Within r2SCAN ΔSCF on r2SCAN+rVV10 geometries, an O atom (bonded to Mo) of intact adsorbed MoOCl4 on dehydrated a-SiO$_2$ (strained, exposed Si sites, 1.4 free OH nm⁻²) (adsorbed at a surface density of 0.69 × 10¹⁴ per cm²) (remark: its lab check passed, but had no case like this; one small patch, and a learned potential made the glass; the surface is metastable, as it has a lower form; at best metastable, as a reacted form is lower) is found to have an initial-state contribution to the O 1s core-level shift relative to the substrate peak of 2.41 eV.